First-principles data

Calculations on the Si-O bond-breaking step in wet etching of low-k SiCOH (modeled by the Si(OSiH3)(CH3)2-OSiH3 cluster) by aqueous OH⁻ (1 M etchant, 3 more waters treated explicitly, associative channel) with ωB97M-V/C-PCM//B3LYP-D4 (remark: this method missed its lab check; the change with temperature is unreliable) yield a log10 of the Eyring rate per bond in s⁻¹ (80 °C, 1 mol/L of etchant) of 2.2.